formula & space group & system & theory & result \\
\hline
ordered BTe0.5Se0.5S & P-1, triclinic & - & PET-MAD-S 1.6+D3(BJ) (machine-learned potential) & shear modulus (Hill average) 6.85 GPa; Young's modulus (Hill average) 17.25 GPa; highest zone-centre vibration of the computed cell 929.5 cm⁻¹; Poisson's ratio (Hill average) 0.259 \\
V5Al3 & I4/mmm & (100) surface, 5.5 Å film & HSE06 hybrid DFT & calculated band gap 0.0 eV \\
Cu2SiSe3 & Cmc21 & - & GGA-PBEsol & hole mass (harmonic mean over directions) 0.597 m_e; shear modulus (Hill average) 30.86 GPa; Young's modulus (Hill average) 81.47 GPa; Poisson's ratio (Hill average) 0.320; longitudinal speed of sound in a polycrystal 4.663 km/s \\
Ba2Sr2Pd & P4/mmm, tetragonal & point defect H_i^0, 30-atom cell & BEEF-vdW & density of states within about 0.4 eV of the Fermi level 0.824 states/eV per atom \\